PBEsol predicts that Zr2VAl3 in R-3m has an elastic tensor component C13 of 75.78 GPa, an elastic tensor component C33 of 245.0 GPa, an elastic tensor component C44 of 89.73 GPa, a largest on-site spin moment of 0.150 μ_B, a VRH Poisson's ratio of 0.228 and a polycrystalline longitudinal elastic wave velocity v_l of 6.900 km s⁻¹.
PBEsol predicts that Ti₂VPt intermetallic in P4/mmm, No. 123 has an elastic tensor component C13 of 139.9 GPa, an elastic tensor component C33 of 277.3 GPa, an elastic tensor component C44 of 86.96 GPa, a direction-averaged Drude plasma frequency of 5.068 eV, a free-carrier plasma energy in the ab plane of 5.478 eV and a c-axis unscreened plasma energy of 4.128 eV.
PBEsol predicts that KGaTe₂ (potassium gallium telluride) in I4/mcm, No. 140 has an elastic tensor component C13 of 8.37 GPa, an elastic tensor component C33 of 60.10 GPa, an elastic tensor component C44 of 10.87 GPa, a VRH Poisson's ratio of 0.246, a polycrystalline longitudinal elastic wave velocity v_l of 2.781 km s⁻¹ and a polycrystalline transverse sound velocity of 1.615 km s⁻¹.
PBEsol predicts that ordered Mg₀.₂₅Cd₀.₂₅Zn₀.₅O in R3m, No. 160 has an elastic tensor component C13 of 89.75 GPa, an elastic tensor component C33 of 224.3 GPa, an elastic tensor component C44 of 22.08 GPa, a VRH Poisson's ratio of 0.386, a polycrystalline longitudinal elastic wave velocity v_l of 5.543 km s⁻¹ and a polycrystalline transverse sound velocity of 2.393 km s⁻¹.
PBEsol gives RbMgP (rubidium magnesium phosphide) in P4/nmm, No. 129 an elastic tensor component C13 of 15.94 GPa, an elastic tensor component C33 of 35.60 GPa, an elastic tensor component C44 of 13.80 GPa, a VRH Poisson's ratio of 0.217, a polycrystalline longitudinal elastic wave velocity v_l of 4.271 km s⁻¹ and a polycrystalline transverse sound velocity of 2.567 km s⁻¹.
HSE06 predicts that LaZnGa₂ intermetallic in P4/mmm, No. 123 has an elastic tensor component C13 of 36.67 GPa, an elastic tensor component C33 of 118.6 GPa, an elastic tensor component C44 of 47.58 GPa, a VRH Poisson's ratio of 0.214, a polycrystalline longitudinal elastic wave velocity v_l of 4.250 km s⁻¹ and a polycrystalline transverse sound velocity of 2.565 km s⁻¹.
r2SCAN gives TiMo₃ intermetallic in P4/mmm, No. 123 an elastic tensor component C13 of 152.3 GPa, an elastic tensor component C33 of 388.5 GPa, an elastic tensor component C44 of 57.33 GPa, a VRH Poisson's ratio of 0.355, a polycrystalline longitudinal elastic wave velocity v_l of 6.076 km s⁻¹ and a polycrystalline transverse sound velocity of 2.878 km s⁻¹.
PBEsol predicts that KBa2PO in P4/mmm has an elastic tensor component C13 of 13.61 GPa, an elastic tensor component C33 of 97.80 GPa, an elastic tensor component C44 of 19.58 GPa, a VRH Poisson's ratio of 0.245, a polycrystalline longitudinal elastic wave velocity v_l of 4.295 km s⁻¹ and a polycrystalline transverse sound velocity of 2.497 km s⁻¹.